First-principles data

At the RPA+ on r²SCAN's orbitals level, Na migration by the interstitial mechanism in Si3N4 (β-phase, charge +1) (remark: In this method r2SCAN's two structures are level within 0.03 eV, so they probably aren't its own minimum and saddle, and its own barrier may be higher; this method missed its lab check) shows a migration barrier (along [0 0 1]) of 0.01 eV.